First-principles data

Task: estimate the r2SCAN with a full core hole result for an O atom (neighbours Ga at 1.80 Å (which has 4 O), In at 2.07 Å (6 O), Zn at 2.09 Å (5 O)) in amorphous multicomponent oxide with In, Ga and Zn cations in a mole ratio of 1:4:1 (sample 7, generated by quenching, no defect introduced, smeared by 1 eV, energy axis anchored to the peak position measured for ZnO) (remark: not checked against measurements; a learned potential made the glass).
Answer: O K-edge absorption cross section at the 1st of 4 peaks 0.93 Mb, O K-edge XANES peak height (absolute cross section, 2nd of 4 peaks) 0.88 Mb, oxygen K-edge X-ray absorption cross section at peak 3 of 4 0.57 Mb and O K-edge absorption cross section at the 4th of 4 peaks 0.45 Mb

Q: What does r2SCAN+rVV10 give for the band of the antisymmetric Hf-O stretch of O bonded to three Hf and Si (mixed with the skeletal bend at Si bonded to three Cl and two O; one mode per cell) at the reacting site after the step O-H* + SiCl4 → O-SiCl3* + HCl on HfO2(-111) (monoclinic, hydroxylated, terminal OH 2.3/nm², bridging OH 2.3/nm²) (cell area 1.3 nm²) (remark: such values missed their lab check in r2SCAN+rVV10; the product may have lower forms; less sure, as it couples to atoms that were held)?
A: The harmonic normal-mode frequency is 527 cm⁻¹ and the harmonic frequency with H replaced by D is 525 cm⁻¹.

Task: estimate the r2SCAN meta-GGA result for a Zn atom (bonded to 4 O; 2.78 Å from the defect) at interstitial H (charge -1; as a hydroxyl; nearest metals Ga at 2.5 Å, Zn at 2.6 Å, Ga at 2.7 Å, Zn at 2.8 Å and Ga at 3.0 Å) in amorphous gallium zinc oxide with an atomic Ga:Zn ratio of 5:1 (remark: such values missed their lab check; a learned potential made the glass; metals trap two of the electrons).
Answer: zinc-67 quadrupolar coupling C_Q 44.6 MHz and electric-field-gradient (EFG) asymmetry η 0.41

Q: What does r2SCAN meta-GGA give for an O atom (bonded to 4 In; 3.61 Å from the defect) at an O vacancy holding two H (charge +2; as one H on metal and a hydroxyl; the missing O was bonded to 2 In and 1 Zn; nearest metals Zn at 1.9 Å, In at 2.3 Å, In at 2.5 Å, Zn at 2.7 Å and In at 3.4 Å) in amorphous indium zinc oxide with an atomic In:Zn ratio of 5:1 (remark: not checked against measurements; a learned potential made the glass; without the cell's charged background, about 0.2 eV higher per unit of positive charge; with the core hole its sign may differ)?
A: The initial-state chemical shift of the O 1s binding energy from its mean in the defect-free film is 0.28 eV and the initial-state O 1s core-level binding energy shift relative to the same atom in the defect-free structure is -0.08 eV.

Task: estimate the DFT (PBEsol) result for the band of the Si-H stretch of SiH3 bonded to Si (the lower in wavenumber of 2 such; one mode per cell) at the reacting site after the step Si2H6(g) → Si2H5* + H* (at the two atoms of one dimer (bare Si and bare Si)) on bare Si0.5Ge0.5(001)-2×1 (cell area 2.5 nm²) (remark: not checked against measurements; the product may have lower forms).
Answer: IR intensity per cell with the field normal to the surface 11 km/mol

Task: estimate the rev-vdW-DF2 result for SiH2Cl2/Au(111), clean surface (adsorbed as the whole molecule, 0.86 per square nanometre) (remark: the same calculation in r2SCAN+rVV10 missed its lab check; the real surface's reconstruction is left out).
Answer: binding energy to the surface (negative if bound) -0.39 eV

Task: estimate the harmonic transition-state theory on RPBE//rev-vdW-DF2 result for the reaction SiH2Cl2* → SiH2Cl* + Cl* on Ni-terminated δ-Ni2Si(100) (axes b < a < c) precovered with 2.9 PF3 per nm² (1.05 nm² cell) (remark: the layer rearranges into a higher form than its reference, and a lower one may exist; the barrier may be too low, as DFT didn't follow the whole path).
Answer: log10 kb (s⁻¹ per site, unit coverages) at 300 °C 3.6 and decadic logarithm of the reactive sticking coefficient at 300 °C in the absence of blocking by the layer -7.3

Task: estimate the r2SCAN meta-GGA result for O_i close to the Si(001)–Al2O3 boundary (7.7 Å into the Si from interface 2, the lower (001) face of Si against Al2O3, bonded to 2 Si at charge 0, Fermi level at the VBM of Si, against O2 molecules) (remark: one site in one model; not converged with the cell's size; not checked against measurements).
Answer: ΔEf, charge state 0 -2.96 eV